{"formula": "KSn2(AsO4)3", "sg": "R-3c", "xc": "r2SCAN", "C11 [GPa]": 133, "C12 [GPa]": 81.2, "C13 [GPa]": 81.2, "C33 [GPa]": 150, "C44 [GPa]": 53.0, "C14 [GPa]": -18.2}
{"formula": "CaZn", "sg": "Pnma", "xc": "r2SCAN", "elastic shear modulus [GPa]": 12.9, "modulus of elasticity in tension [GPa]": 34.3, "Poisson ratio (ν)": 0.33, "mass density [g cm⁻³]": 3.33, "K [GPa]": 32.6, "universal anisotropy index A^U": 2.3, "experiment": "CaZn (CrB type, Cmcm): density 3.23 g/cm³ (X-ray density, X-ray diffraction)"}
{"formula": "Co2 Fe1 Ti3", "sg": "P-3m1, trigonal", "xc": "r2SCAN", "iron electric field gradient (Vzz) [×10²¹ V/m²]": 0.06, "EFG asymmetry (Fe)": 0.00}
{"formula": "La2ZnAl7", "sg": "P-4m2", "xc": "r2SCAN", "ΔHf [eV per atom]": -0.40}
{"formula": "YScRhPt", "sg": "P4mm", "xc": "r2SCAN", "⟨V_Bader⟩(Y) [Å^3]": 14.3, "⟨V_Bader⟩(Sc) [Å^3]": 10.2, "⟨V_Bader⟩(Rh) [Å^3]": 24.6, "⟨V_Bader⟩(Pt) [Å^3]": 26.1}
{"formula": "V9Cu", "sg": "Cmmm", "xc": "r2SCAN", "plasma frequency [eV]": 5.75, "r.m.s. Fermi speed [×10⁵ m/s]": 3.59, "product of resistivity and mean free path [×10⁻¹⁶ Ω m²]": 5.86, "minimum plasma frequency [eV]": 3.80, "highest plasma frequency ωp in any direction [eV]": 6.93, "ρ0λ along the best axis [×10⁻¹⁶ Ω m²]": 4.01}
{"formula": "colquiriite LiCaAlF6", "xc": "r2SCAN", "⟨V_Bader⟩(Li) [Å^3]": 2.8, "⟨V_Bader⟩(Ca) [Å^3]": 11.9, "⟨V_Bader⟩(Al) [Å^3]": 3.0, "⟨V_Bader⟩(F) [Å^3]": 14.4}
{"formula": "Pd2 Sc1 Zn2", "sg": "C2/m, monoclinic", "xc": "r2SCAN", "CIELAB lightness L*": 79, "a* coordinate in CIELAB color space": 0.00, "CIE 1976 b* coordinate": 12, "C* (CIELAB color)": 12}
{"formula": "ZnCo2Cl6", "sg": "C2/c", "xc": "r2SCAN+U+rVV10", "density of states effective mass for electrons [mₑ]": 26, "conduction-band effective DOS at 300 K [per cm³]": 3.3e+21, "CB1–CB2 separation within the CBM spin channel [eV]": 0.00, "effective mass of holes [mₑ]": 5.4, "hole density-of-states effective mass [mₑ]": 6.6, "effective density of states at the valence band edge at 300 K [per cm³]": 4.3e+20}
{"formula": "CrFe2GaN", "sg": "C2/m", "xc": "r2SCAN", "chromium electric field gradient (Vzz) [×10²¹ V/m²]": -6.16, "EFG asymmetry (Cr)": 0.19, "size of the Cr NMR quadrupolar coupling CQ [MHz]": 22.3, "Cr NQR frequency ν_NQR (highest line) [MHz]": 11.2, "iron electric field gradient (Vzz) [×10²¹ V/m²]": -6.09, "EFG asymmetry (Fe)": 0.79}
{"formula": "Co3 Ge4 La2 Zn1", "sg": "P-4m2, tetragonal", "xc": "r2SCAN", "shortest Co–Ge bond length [Å]": 2.38, "shortest Zn–Ge bond length [Å]": 2.57, "shortest La–Ge bond length [Å]": 3.18}
{"formula": "Mg2In5", "sg": "C2/c", "xc": "r2SCAN", "ΔHf [eV per atom]": -0.05}